formula & space group & system & functional & remark & result \\
\hline
rearranged NH₂- and NH-terminated amorphous Si₃N₄ surface at an adsorbed HF coverage of 0.9 nm⁻² & - & reaction HF(g) → HF(surface, split or whole), 1.16 nm² cell & RPBE//r2SCAN+rVV10 & not checked against measurements; a rebuilt layer, which a real surface needn't reach; its edge-sharing tetrahedra may be unusually reactive; one patch of a glass that a learned potential made & mean energy of reaction for building up this coverage from zero -2.37 eV \\
wurtzite AlN with 33.3% Ga on the cation sublattice & - & stress-free, one quasi-random Al32Ga16N48 cell, uniform polarization reversal through the layered hexagonal structure & PBEsol & not checked against measurements & transition-state energy for polarization switching, relative to the initial polar state 316.0 meV per formula unit; energy offset of the reversed-polarization state from the starting state, without dopant migration 0.0 meV per formula unit \\
amorphous In-Ga-Zn-O (In:Ga:Zn = 2:1:1) & - & interstitial H (charge -1) & r2SCAN & not checked against measurements; a learned potential made the glass; without the cell's charged background, about 0.2 eV higher per unit of positive charge; with the core hole its sign may differ; some sites include a lasting rearrangement of the glass; most sites probably have a lower form & mean of 27 per-site averages of the initial-state O 1s XPS binding energy shift for oxygen within 4 Å of the defect, with respect to the same atoms in its absence -0.10 eV; initial-state O 1s ⟨EB(with defect) − EB(without defect)⟩ over the same O atoms within 4 Å of the defect (minimum of 27 sites) -0.21 eV; initial-state O 1s binding energy shift (averaged over O atoms within 4 Å of the defect, relative to the same atoms in the defect-free structure, maximum of 27 sites) 0.16 eV \\
InGaZnO₄ in a low-density amorphous state at 4.75 g/cm³ & - & In atom (bonded to 4 O at 2.04 to 2.14 Å), defect-free, quenched sample 4 & r2SCAN with semicore states & such values missed their lab check, which had only other elements; a learned potential made the glass & ¹¹⁵In NQCC (C_Q) 218 MHz \\
diamond cubic Si & Fd-3m & interstitial Ru, in its lowest form at each charge & r2SCAN & - & ΔV_rel (q = -1, EF = EV) -0.6 Å3; relaxation volume ΔV_rel of the -1 charge state, Fermi energy at the conduction band edge 2.2 Å3; formation energy shift per percent of tensile biaxial (001) strain, q = -1, at EF = EV 5 meV/%; ∂E_form/∂ε for [110] uniaxial loading with free lateral relaxation, tensile strain positive, charge -1, Fermi energy at the VBM 2 meV/% \\
bcc-Nb Σ25(534) STGB with tilt axis [11-2] & - & - & r2SCAN & not checked against measurements; may depend on the cell's size & Griffith work of fracture to the crystal's plain, relaxed surfaces 4.05 J/m^2 \\
amorphous In-Ga-Zn-O (In:Ga:Zn = 1:2:1) & - & O atom (neighbours Ga at 1.83 Å (which has 4 O), In at 2.06 Å (5 O), Zn at 2.19 Å (5 O)), defect-free, quenched sample 2, 1 eV broadening, energy scale calibrated to ZnO's measured peak & LAK with a full core hole on r2SCAN geometries & such values missed their lab check; a learned potential made the glass & O K-edge onset energy (σ = 0.25 Mb) 531.09 eV; centroid energy of the O K-edge absorption spectrum between 528 and 548 eV 538.41 eV; O K-edge NEXAFS peak position (1st of 4) 533.3 eV; photon energy of O K-edge absorption peak 2 of 4 536.2 eV; hν at O K-edge XAS peak 3 of 4 538.6 eV; location of the 4th of 4 maxima in the O K-edge absorption cross-section 540.7 eV \\
indiffusion of atomic oxygen at the cobalt/silicon-terminated CoSi(100) surface & - & 1.3 O atoms/nm², from its most stable site on the surface to that up to 2.15 Å deep & rev-vdW-DF2 & not checked against measurements & ZPE-uncorrected overall barrier 3.03 eV; change in the energy barrier on including zero-point energy 0 eV; pre-exp. factor (300 °C) 4.9e+12 s⁻¹ \\
XeF₂ adsorbed on α-cristobalite SiO₂(101) with 4.9 Si-CH₃ per nm² & - & coverage 0.61 per nm², intact & r2SCAN+rVV10 & not checked against measurements; at best metastable, as a reacted form is lower in r2SCAN+rVV10 & adsorbate binding energy Eb (more negative = stronger binding) -0.30 eV \\
S-doped ZnO (P63mc, 6.25% of O sites substituted, 2.6×10²¹ cm⁻³) & - & periodic array of neutral dopants, at the undoped r2SCAN lattice, no spin-orbit coupling & HSE06 on r2SCAN geometries & not checked against measurements; the valence band edge is ill-defined & doping shift ΔEv of the lowest-energy component of the split VB edge -0.136 eV; Bloch spectral weight of the lowest level of the split VBM 48 %; change in energy with doping of the next-to-lowest level arising from valence band edge splitting 0.514 eV; spectral weight in the next-to-lowest level arising from valence band edge splitting 40 % \\
CH2OH adsorbed on Ir(211) & - & - & rev-vdW-DF2 & some starts fell apart, so it may be short-lived & nearest surface Ir distance from adsorbate C 2.06 Å; nearest surface Ir distance from adsorbate O 2.22 Å; intramolecular C–H bond length of the adsorbed species 1.10 Å; intramolecular C–O bond length of the adsorbed species 1.47 Å; intramolecular O–H bond length of the adsorbed species 0.99 Å \\
process e⁻ + AsH(NH₂) → AsH + NH₂⁻ (dissociative attachment, gas phase) & - & - & PBE0-D3(BJ)//ωB97X-D3(BJ) & not checked against measurements & thermodynamic energy threshold E_thr at 0 K 2.20 eV \\
electron-induced loss of a singly charged fluorine cation from gas-phase GeF(OH) leaving neutral Ge(OH) and 2 free electrons & - & - & CCSD(T)//ωB97X-D3(BJ) & not checked against measurements & thermodynamic energy threshold E_thr at 0 K 23.01 eV \\
amorphous Al₂O₃ sandwiched between TiN(001) electrodes with 5.2 additional O atoms/nm² & - & O atom (bonded to 4 Al at 1.82 to 2.14 Å; 4.6 Å from the defect's centre; 4.0 Å into the amorphous Al2O3 from the electrode's outer plane) at an O vacancy (1.9 Å into the amorphous Al2O3 from the electrode's outer plane) in a stack & r2SCAN & one small model of the interface; the stack has a lower, rebuilt form & Bader atomic charge QB(O) in the electronic ground state -1.73 e; electron gain on the core-hole atom in bands within about 1 eV of the Fermi level 0.00 \\
pyrrole adsorbed on bare RuAl(110) & - & coverage 1.00 per nm², intact & vdW-DF2 & - & minimum C-Ru distance between adsorbate C and surface Ru 2.26 Å \\
rutile TiO₂ with 2 Al_Ti and 1 V_O per 8-f.u. cell & - & lowest arrangement found, (110) film clamped to the lattice of MoO2, space group P1, the ideal rutile cell's axes a ≤ b & LDA & the same calculation in r2SCAN+rVV10 missed its lab check; the cell is polar, so this may be a frozen ferroelectric's response; r2SCAN+rVV10 missed a lab check of how strain shifts anatase's soft mode; undoped rutile TiO2 comes out much too soft & soft phonon frequency for polarization along a 92 1/cm; soft-mode frequency along the b axis 92 1/cm; ω_soft (E ∥ c) 126 1/cm; soft-mode share of the a-axis lattice permittivity 0.41; soft-mode dielectric strength normalised to the sum over all polar phonons (E ∥ b) 0.41; Δε_soft/ε_ion along c 0.26 \\
the reaction SiH2Cl2* → SiH2Cl* + Cl* on Si-terminated CoSi2(111) precovered with 6.3 CH2CHCH2 per nm² & - & 1.12 nm² cell & r2SCAN+rVV10//rev-vdW-DF2 & the same calculation in rev-vdW-DF2 missed its lab check on clean surfaces' barriers; the surface itself rearranges; the layer rearranges into a higher form than its reference, and a lower one may exist; the search may have missed a lower arrangement of the layer; only an estimate, as no saddle converged & barrier height from the adsorbed reactant to the transition state 7.44 eV; reverse activation energy relative to the separately adsorbed products 6.58 eV \\
polar orthorhombic ZrO₂ (No. 29) with 3.12% of the anions replaced by N and 1.56% of the O sites vacant to balance charge & - & stress-free, Zr32O61N2 cell & HSE06 & not checked against measurements & Hill bulk modulus, BH 213 GPa; shear modulus (Voigt–Reuss–Hill average) 105 GPa \\
Al(N(CH₃)₂)2(Me-amd)* on Al–Sc-terminated Al₃Sc(111) & - & Me-amd: N,N'-dimethylacetamidinate & optB88-vdW//rev-vdW-DF2 & the same calculation in rev-vdW-DF2 missed its lab check on binding energies & harmonic Gibbs free energy of adsorption at 10 Pa and 200 °C -0.22 eV; harmonic Gibbs free energy of adsorption at 10 Pa and 300 °C 0.13 eV; harmonic Gibbs free energy of adsorption at 10 Pa and 400 °C 0.47 eV \\
gaseous GaH2(NCO) & - & - & PBE0-D3(BJ) & - & permanent electric dipole moment 2.93 D; highest occupied molecular orbital eigenvalue, ε_HOMO -8.28 eV; computed HOMO–LUMO gap 6.35 eV; zero-point correction 70.4 kJ mol⁻¹; standard entropy S° at 298 K 311 J/(mol K); harmonic wavenumber of the strongest infrared band 2355 1/cm \\
reaction N(CH3)2* + N2H4* → HN(CH3)2* + NH2NH* on N-terminated ε-TaN(10-11) & - & - & optB88-vdW//rev-vdW-DF2 & the same calculation in rev-vdW-DF2 missed its lab check & activation energy relative to the separately adsorbed reactants 0.35 eV \\
bare AlN(10-10) & - & surface N atom (bonded to 4 Al; 0.1 Å below the adsorbate-free surface's top heavy atom) beside reacted CF2 (split into CF (on Al and N) and F (on Al)), coverage 1.08 per nm² & r2SCAN on r2SCAN+rVV10 geometries & other products may be lower & Bader effective charge of nitrogen in the ground state -2.39 e; Bader charge on N in the core-hole state, including the charge of the hole -1.75 e \\
W(110) with adsorbed BH₂Cl & - & - & optB88-vdW//rev-vdW-DF2 & the same calculation in rev-vdW-DF2 missed its lab check on binding energies & harmonic Gibbs free energy of adsorption at 10 Pa and 200 °C -1.41 eV; harmonic Gibbs free energy of adsorption at 10 Pa and 300 °C -1.14 eV; harmonic Gibbs free energy of adsorption at 10 Pa and 400 °C -0.88 eV \\
homogeneous gas reaction in which RhCl(CO) oxidatively adds HCl to afford RhHCl₂(CO) & - & - & ωB97X-D3(BJ) & - & q_Hirshfeld(Rh) in the product 0.45 e \\
I atom transfer from adsorbed CH₃I to the Al-terminated Al₃Ta(110) surface, leaving CH₃* & - & - & rev-vdW-DF2 & this method missed its lab check & barrier height from the adsorbed reactant to the transition state 0.53 eV; transition-state energy relative to the gas-phase reactant 0.05 eV \\
tetragonal BaTiO₃(001) thin film (space group P4mm) with palladium (001) top and bottom electrodes shorted together & - & 16 cation planes thick, ending in TiO2 below and BaO above, fcc Pd strained to fit the film, abrupt single-domain model, polarized toward the top interface, reached by spontaneous reversal from the opposite polarity, planes counted from the interface that the polarization points away from & r2SCAN+rVV10 & not checked against measurements & layer-projected DOS at the Fermi energy, cation layer 13 0.00049 per eV per cation; layer-projected DOS at the Fermi energy, cation layer 14 0.00012 per eV per cation; layer-projected DOS at the Fermi energy, cation layer 15 0.011 per eV per cation; layer-projected DOS at the Fermi energy, cation layer 16 0.018 per eV per cation \\
dissociation of an isolated NbFCl₄ molecule into NbFCl₃ and Cl⁻ upon capture of a free electron & - & - & ωB97M-V//ωB97X-D3(BJ) & not checked against measurements & thermodynamic energy threshold E_thr at 0 K -0.66 eV \\
amorphous In-Ga-Zn-O (In:Ga:Zn = 2:1:2) & - & O atom (bonded to 2 In and 2 Zn; 3.04 Å from the defect) at an O vacancy (charge +2; the missing O was bonded to 2 In and 1 Zn; nearest metals In at 2.3 Å, In at 2.4 Å, Zn at 2.8 Å, In at 2.8 Å and In at 3.1 Å) & LAK on r2SCAN geometries & such values missed their lab check; a learned potential made the glass & ¹⁷O quadrupolar coupling constant C_Q 1.20 MHz \\
gas-phase reaction CFCOH → CFCO + H & - & - & ωB97M-V//PBE0-D3(BJ) & - & molar reaction enthalpy at 298 K 272.8 kJ mol⁻¹ \\
a free-standing (112) film of 16 cation layers cut from tetragonal (P42/nmc) HfO2 & - & indexed on a 3.6 × 3.6 × 5.2 Å cell, bare, held to its symmetry & r2SCAN+rVV10 & this method missed its lab check; keeps its phase only while its symmetry is held & interlayer relaxation between cation layers 7 and 8 relative to the bulk (numbered from the surface, averaged over both faces) 0.0 %; interlayer relaxation between cation layers 8 and 9 relative to the bulk (numbered from the surface, averaged over both faces) 0.0 % \\
reaction RuCp2* + O* → Ru(cyclo[CCHCHCHCH])(Cp)* + OH* on Ru(10-11) & - & - & optB88-vdW//rev-vdW-DF2 & the same calculation in rev-vdW-DF2 missed its lab check & activation energy relative to the separately adsorbed reactants 1.12 eV \\
SiO₂ on pseudomorphic Si₀.₇₅Ge₀.₂₅(110) with the in-plane lattice constant of Si & - & Si dangling bond (backed by three Si, a centre of the Pb family) near the interface, 0.9 Å into the Si0.75Ge0.25 from interface 1, total charge +1, reaction: Si-H + H on an anion → bare Si + H2 & HISS + transition-state theory with a kT/h prefactor & one path at one site in one model; the same calculation in HSE06 missed its lab check & common logarithm of the forward rate coefficient in s⁻¹, with zero-point correction, at 125 °C 3.1; common logarithm of the forward rate coefficient in s⁻¹, with zero-point correction, at 400 °C 7.3; common logarithm of the zero-point-corrected back-reaction rate in s⁻¹ at 125 °C 7.2; common logarithm of the zero-point-corrected back-reaction rate in s⁻¹ at 400 °C 9.8 \\